First-principles data

r²SCAN run on SiO2 on Si(001) (model 2), Si dangling bond (backed by three Si, a centre of the Pb family) near the interface, 1.1 Å into the Si from interface 1, Fermi level at the VBM of Si, against H2 molecules (remark: one site in one model; not checked against measurements) finished: defect formation energy with the hydrogen-passivated site as the starting structure, charge +1 = 1.29 eV, defect formation energy with the hydrogen-passivated site as the starting structure, charge 0 = 1.02 eV, defect formation energy with the hydrogen-passivated site as the starting structure, charge -1 = 1.75 eV
r²SCAN run on •Si≡O3 defect near the interface of SiO₂ on Si-strained Si₀.₇₅Ge₀.₂₅(110), 4.3 Å into the amorphous SiO2 from interface 2, Fermi level at the VBM of Si0.75Ge0.25, against H2 molecules (remark: one site in one model; a lower electronic state wasn't relaxed; not checked against measurements) finished: defect formation energy with the hydrogen-passivated site as the starting structure, charge -1 = 3.27 eV
r²SCAN run on trivalent Si center back-bonded to two Si atoms and one O atom near the Si(001)/HfSiO₄ interface, 0.6 Å into the Si from interface 2, the lower (001) face of Si against HfSiO4, Fermi level at the VBM of Si, against H2 molecules (remark: one site in one model; a nearby site is lower; a lower state of another sort isn't counted; not checked against measurements) finished: defect formation energy with the hydrogen-passivated site as the starting structure, charge -1 = 2.06 eV